r2SCAN+rVV10 gives the reaction InMe3 → InMe2* + Me* (dissociative adsorption) on bare RuO2(110) (1.18 nm² cell) (remark: not checked against measurements; r2SCAN+rVV10's magnetism here may be an artefact) an E_rxn (product vs. separated reactants) of -2.60 eV and an E(product, best site found) − E(separated reactants) of -3.19 eV.
RPBE//rev-vdW-DF2 predicts that Rh–acac bond cleavage in Rh(acac)2 adsorbed on Rh(100) yielding surface-bound Rh(acac) and acac fragments (acac: acetylacetonate) (remark: this method puts whole depositions too far uphill) has a reaction energy for separately adsorbed reactants and products of -0.42 eV.
rev-vdW-DF2 predicts that AlH(CH₃)₂_ads → AlH(CH₃)_ads + CH₃_ads on the Al/Sc-terminated (111) face of Al₃Sc (areal density of preadsorbed Sc = 10.3 nm⁻²) (slab cell with a surface area of 1.16 nm²) (remark: this method puts whole depositions too far uphill; the program warned about an electronic state; it may split as it lands; an adsorbed state may be short-lived) has a reaction energy for separately adsorbed reactants and products of -0.22 eV.
PBE0-D3(BJ) on r2SCAN+rVV10 geometries predicts that the reaction Nb-O + H2 → Nb-H + H-O of one molecule with one Nb-O bond in non-crystalline Nb₂O₅ (attack on Nb bonded to 6 O, cleaving one typical 2 Å bond to O that bridges 2 Nb at 163°) (remark: the same calculation in r2SCAN+rVV10 missed its lab check on reaction energies; a learned potential made the glass; other bonds change too; the search is unsure in glasses with a metal; reducing the cations instead may be far more favourable; the attacked bond doesn't fully break) has a ΔE_rxn (vs. free molecule + empty glass, negative = favourable) of 1.20 eV.
optB88-vdW//rev-vdW-DF2 gives the reaction Ir(C2H4)2(Cp)* + O* → Ir(cyclo[CCHCHCHCH])(C2H4)2* + OH* on Ir(211) (remark: this method puts whole depositions too far uphill; an adsorbate's ring lies on the surface, and has nearly left its metal) a reaction energy for separately adsorbed reactants and products of -0.37 eV.
r2SCAN+rVV10//rev-vdW-DF2 gives surface decomposition of SiI₂* to SiI* + I* on the Si termination of Mo₅Si₃(110) (remark: not checked against measurements) a reaction energy for separately adsorbed reactants and products of -0.70 eV.
RPBE//rev-vdW-DF2 gives the reaction TiI* → Ti* + I* on Al-terminated γ-TiAl(110) precovered with 17.5 Al per nm² (slab cell with a surface area of 1.37 nm²) (remark: this method puts whole depositions too far uphill) a reaction energy for separately adsorbed reactants and products of 0.76 eV.
r2SCAN+rVV10 predicts that the etch step (*Si)2(*SiH)Si• + PF5(g) → (*Si)2(*SiH)SiF + PF4(g) (the dangling bond taking F from PF5) on Si(100)-(2×1), with one H on each dimer atom (1.18 nm² cell) (remark: not checked against measurements; other bonds change too) has a relative energy of the separated products (separated reactants = 0) of -0.23 eV, a reaction energy ΔEr (free reactants to adsorbed products, desorption excluded) of -0.60 eV and an energy required to desorb the volatile reaction product of 0.37 eV.
rev-vdW-DF2 gives the reaction TiCpCl3* + Si* → TiCpCl2* + SiCl* on Si/Ti-terminated C54-TiSi2(131) (axes a < b < c) (remark: this method puts whole depositions too far uphill) a reaction energy for separately adsorbed reactants and products of -0.46 eV.
rev-vdW-DF2//r2SCAN+rVV10 predicts that the reaction O-H* + ZrBr4 → O-ZrBr3* + HBr (first ligand exchange) on hydroxylated m-HfO₂(1̄11) with 2.3 terminal and 2.3 bridging OH per nm² (A_cell = 1.31 nm²) (remark: not checked against measurements) has an energy of reaction ΔEr at the most favourable site studied (reactants and products both separated) of -1.51 eV.
optB88-vdW//rev-vdW-DF2 predicts that the reaction AlH(CH3)I* → AlHI* + CH3* on Al/Cu-terminated θ-CuAl2(101) (remark: this method puts whole depositions too far uphill) has a reaction energy for separately adsorbed reactants and products of 0.25 eV.
optB88-vdW//rev-vdW-DF2 gives the reaction MoO(OH)Cl2* + H* → MoOCl2* + H2O* on Mo/Si-terminated tetragonal MoSi2(110) (remark: this method puts whole depositions too far uphill) a reaction energy for separately adsorbed reactants and products of 0.42 eV.